* tetragonal rutile tin(IV) oxide, Hg at the Sn position, charge 0, spin 1, about D2h symmetry, nucleus: Sn with 6 O at 2.06 to 2.07 Å, 5.73 Å from the atom with the most spin, mean of 8 alike: HSE06 (remark: the isotropic part lacks core polarization) smallest-magnitude ¹¹⁹Sn A-tensor principal component 6.60 MHz, principal ¹¹⁹Sn hyperfine coupling constant of intermediate magnitude 7.07 MHz, tin-119 hyperfine tensor eigenvalue with the largest absolute value 7.19 MHz